First-principles data

When Sn7Si in R3m is calculated with r2SCAN (remark: without LO-TO splitting), the highest zone-center phonon is 324 cm-1.

In the lab, CaBr2 (Pnnm) shows a formation enthalpy of -682.8 kJ/mol. We ran optB88-vdW on CaBr2 in Fm-3m (remark: doubtful: it includes the strain energy of another functional's geometry) and found that its formation energy is -2.35 eV/atom.